Q: What does LAK on r2SCAN geometries give for an O atom (bonded to 2 Ga and 1 Zn; to 1 Ga and 2 Zn without the defect; 2.57 Å from the defect) at an O vacancy (charge +2; the missing O was bonded to 3 Ga; nearest metals Ga at 1.9 Å, Ga at 2.6 Å, Ga at 2.8 Å, Ga at 3.0 Å and Ga at 3.0 Å) in Ga-Zn-O in the amorphous phase (Ga:Zn at. ratio 5:1) (remark: such values missed their lab check; a learned potential made the glass; includes a lasting rearrangement of the glass)?
A: The NQCC C_Q for ¹⁷O is 5.69 MHz.

Q: What does HSE06 on r2SCAN geometries give for an O atom (bonded to 2 Ga and 2 Zn at 1.89 to 2.16 Å) in Ga-Zn-O in the amorphous phase (Ga:Zn at. ratio 1:1) (melt-quench model no. 5, without defects) (remark: such values missed their lab check; a learned potential made the glass)?
A: The NQCC C_Q for ¹⁷O is -3.74 MHz.